DFT results

C16H20BrN (P21) was studied in r2SCAN+rVV10, where its splitting of the top two valence bands equals 0.00 eV.
Within DFT-r2SCAN, La2YIn (P4/mmm) is found to have a La-5d N(EF) per eV per La atom of 1.12, a La-4f N(EF) per eV per La atom of 0.12, an Y-4d N(EF) per eV per Y atom of 0.97, an In-5s N(EF) per eV per In atom of 0.004 and an In-5p N(EF) per eV per In atom of 0.17.
Within DFT-r2SCAN, SrAl4O7 (C2/c) is found to have a number of electrons in occupied 3p states per Al atom of 0.7, a mean energy of the filled aluminum 3p states measured from the valence band edge of -3.57 eV, a number of electrons in occupied 2p states per O atom of 5.2 and a mean energy of the filled oxygen 2p states measured from the valence band edge of -2.59 eV.
Within DFT-r2SCAN, HfZrRuRh (F-43m) is found to have an electronic density of states at the Fermi level N(EF) of 0.77 per eV per atom.
Within r2SCAN+rVV10, C10H9BrN2O3 (P-1) is found to have an electron effective mass for density of states calculations of 9.3 m₀, an effective density of states for electrons at T = 300 K of 7.1e+20 per cm³, a CB1–CB2 separation of 0.01 eV, a mh* of 3.3 m₀, a valence-band density-of-states effective mass of 5.9 m₀ and an effective valence band density of states (300 K) of 3.6e+20 per cm³.
C14H30N2O14 (P-1) was studied in r2SCAN+rVV10 shifted to the HSE06 gap, where its direct-transition absorption onset at α = 1 × 10⁴ cm⁻¹ equals 6.34 eV, its calculated offset of the absorption onset above the band gap equals 0.11 eV, its direct-transition absorption onset at α = 10 × 10⁴ cm⁻¹ equals 7.34 eV, its direct contribution to the absorption coefficient at 589 nm equals 0.00 per μm and its photovoltaic efficiency limit of a 0.5 μm film from direct optical transitions equals 0.0 %.
BiGa2O2(AsO4) (C2/c) was studied in DFT-r2SCAN, where its electron effective mass for density of states calculations equals 0.56 m₀, its effective density of states for electrons at T = 300 K equals 1e+19 per cm³, its CB1–CB2 separation equals 1.32 eV, its mh* equals 4.4 m₀, its valence-band density-of-states effective mass equals 5.5 m₀ and its effective valence band density of states (300 K) equals 3.2e+20 per cm³.
Within r2SCAN+U shifted to the HSE06 gap, FeV2(PO4)3 (P-1) is found to have a calculated offset of the absorption onset above the band gap of 0.03 eV, a direct-transition absorption onset at α = 10 × 10⁴ cm⁻¹ of 1.56 eV and a photovoltaic efficiency limit of a 0.5 μm film from direct optical transitions of 24.1 %.
Within r2SCAN+U, LiNiInF6 (P4_2nm) is found to have a Weiss constant θ of -1.8 K.
Within DFT-r2SCAN, Ca2PdZn3Ge4 (P-4m2) is found to have a Ca-3d N(EF) per eV per Ca atom of 0.26, a Pd-4d N(EF) per eV per Pd atom of 0.40, a Zn-3d N(EF) per eV per Zn atom of 0.017, a Ge-4s N(EF) per eV per Ge atom of 0.049 and a Ge-4p N(EF) per eV per Ge atom of 0.47.
SnIrSe4 (C2/m) was studied in r2SCAN+rVV10, where its ρλ along the worst axis equals 56.3 ×10⁻¹⁶ Ω m².
Within r2SCAN+U, CoFeF5 (Immm) is found to have a net spin moment of 0.00 μB/atom.